DFT results

HISS run on baddeleyite-type HfO2, Ba_Hf, net spin moment: 1 μB for charge +1, 0 μB for charge 0 (remark: such values missed their lab check) finished: vertical photoluminescence energy for electron capture at charge +1 = 3.88 eV
DD-r2SCAN run on α-quartz SiO2 [P3221, no. 154], S_O, net spin moment: 1 μB for charge +1, 0 μB for charge 0 (remark: such values missed their lab check) finished: vertical photoluminescence energy for electron capture at charge +1 = 6.17 eV, vertical photoionisation energy for electron release from charge state 0 = 8.50 eV, vertical photoluminescence energy for hole capture at charge 0 = 2.08 eV, vertical photoionization energy for hole emission from charge state +1 = 4.41 eV
DD-r2SCAN run on Si, Pt_Si–H_i, net spin moment: 1 μB for charge 0, 0 μB for charge -1 (remark: the spin is unsure; such values missed their lab check) finished: vertical photoluminescence energy for electron capture at charge 0 = 0.31 eV, vertical photoionisation energy for electron release from charge state -1 = 0.58 eV, vertical photoluminescence energy for hole capture at charge -1 = 0.57 eV, vertical photoionization energy for hole emission from charge state 0 = 0.84 eV
DD-r2SCAN run on wurtzite GaN [P63mc], Mn on Ga's site, net spin 3 μB at charge +1 and 4 μB at charge 0 (remark: such values missed their lab check) finished: vertical photoluminescence energy for electron capture at charge +1 = 1.95 eV, vertical photoionisation energy for electron release from charge state 0 = 3.23 eV, vertical photoluminescence energy for hole capture at charge 0 = 0.46 eV, vertical photoionization energy for hole emission from charge state +1 = 1.74 eV
HISS run on Ge, C_Ge–V_Ge, net spin moment: 0 μB for charge 0, 1 μB for charge -1 (remark: the spin is unsure; may be a broken-symmetry spin state; such values missed their lab check) finished: vertical photoluminescence energy for electron capture at charge 0 = 0.58 eV, vertical photoionisation energy for electron release from charge state -1 = 0.88 eV, vertical photoluminescence energy for hole capture at charge -1 = 0.18 eV, vertical photoionization energy for hole emission from charge state 0 = 0.49 eV
HISS run on 4H-SiC, Pd_Si, at a hexagonal (h) Si lattice site, total spin moment 1 μB in the +1 charge state and 2 μB in the 0 charge state (remark: such values missed their lab check) finished: vertical photoluminescence energy for electron capture at charge +1 = 2.25 eV, vertical photoionisation energy for electron release from charge state 0 = 2.89 eV, vertical photoluminescence energy for hole capture at charge 0 = 0.79 eV, vertical photoionization energy for hole emission from charge state +1 = 1.43 eV
HSE run on AlN, Si_N, net spin moment: 1 μB for charge +4, 2 μB for charge +3 (remark: it has rearranged away from the named sites; one charge is never the lowest (negative U); an unsure charge correction; such energies were too low in their lab check) finished: vertical photoluminescence energy for electron capture at charge +4 = 2.50 eV, vertical photoionization energy for hole emission from charge state +4 = 3.09 eV
HSE run on β-Si3N4 [P63/m, no. 176], Ir_Si, net spin moment: 1 μB for charge 0, 2 μB for charge -1 (remark: the spin is unsure; such energies were too low in their lab check) finished: vertical photoluminescence energy for electron capture at charge 0 = 2.29 eV, vertical photoionisation energy for electron release from charge state -1 = 3.77 eV, vertical photoluminescence energy for hole capture at charge -1 = 2.00 eV, vertical photoionization energy for hole emission from charge state 0 = 3.48 eV
HISS run on bixbyite In2O3, P_O, net spin moment: 1 μB for charge +4, 0 μB for charge +3 (remark: it has rearranged away from the named sites; one charge is never the lowest (negative U); such values missed their lab check) finished: vertical photoluminescence energy for electron capture at charge +4 = 0.62 eV, vertical photoionisation energy for electron release from charge state +3 = 2.90 eV
HISS run on InGaZnO4 [P2/m], Re on Ga's site, with its cations ordered, net spin 0 μB at charge +4 and 1 μB at charge +3 (remark: an unsure charge correction; such values missed their lab check) finished: vertical photoluminescence energy for electron capture at charge +4 = 1.97 eV, vertical photoionization energy for hole emission from charge state +4 = 2.07 eV
r²SCAN run on α-Al2O3, Br_O, total magnetization (μB): 1 for q = +2, 0 for q = +1, metastable minimum for q = +2 (remark: one charge is never the lowest (negative U); one charge would lose its carrier to a band; such energies were too low in their lab check) finished: vertical photoluminescence energy for electron capture at charge +2 = 6.51 eV, vertical photoionization energy for hole emission from charge state +2 = 0.64 eV